Calculated properties

scission of Ti(CH3)Cl* into Ti(CH3)* and Cl* on γ-TiAl(110) terminated by Al was studied in harmonic transition-state theory on RPBE//rev-vdW-DF2 (remark: may include the slab's own magnetism), where its log10 of the forward rate constant in s⁻¹ (200 °C) equals 2.8, its log10 of the forward rate constant in s⁻¹ (300 °C) equals 4.5, its log10 of the forward rate constant in s⁻¹ (400 °C) equals 5.7 and its log10 of the backward rate constant in s⁻¹ (300 °C, per site at unit coverages) equals 12.6.
An O atom (bonded to 2 Si at 1.63 to 1.65 Å with an angle of 135°; 2.7 Å from the defect's centre; 1.2 Å into the amorphous SiO2 from the interface) at a Si dangling bond (backed by three Si, a centre of the Pb family) with N in place of the Si (charge 0; 1.1 Å into the Si from the interface) in a stack of SiO2/Si(001) stack (structure 3) was studied in PBEsol ΔSCF on HSE06 geometries (remark: atoms' shifts narrowly missed their lab check; one small model of the interface), where its core-level O 1s binding-energy shift (relative to the mean line inside the amorphous SiO2 without the defect) equals -0.63 eV, its initial-state part of the O 1s shift (relative to the mean line inside the amorphous SiO2 without the defect) equals 0.13 eV and its final-state (screening) part of the O 1s shift (relative to the mean line inside the amorphous SiO2 without the defect) equals -0.76 eV.
Within HSE06 on r²SCAN geometries, H interstitial at the (111) ISF in TeZn in F-43m (charge state +1) (remark: not checked against measurements) is found to have a segregation energy (on the lowest site in the fault, negative if bound, from the side of the polar fault on which the guest's energy is lower) of -0.019 eV.
Within HSE06 on r²SCAN geometries, an O vacancy holding two H (charge +1; as one H on metal and a hydroxyl; the missing O was bonded to 1 In, 1 Ga and 1 Zn; nearest metals Ga at 1.7 Å, Zn at 2.0 Å, Zn at 2.9 Å, In at 3.0 Å and In at 3.6 Å) in reduced-density amorphous InGaZnO4 (ρ = 5.24 g cm⁻³) (remark: not checked against measurements; a learned potential made the glass) is found to have a standard deviation of the whole ESR pattern from In, Ga and H hyperfine splittings of 578.5 mT, a standard deviation of the whole ESR pattern from In, Ga and H hyperfine splittings (without the nucleus that adds most) of 44.3 mT and a participation ratio of the spin (as a share of a cell of about 170 atoms) of 0.028.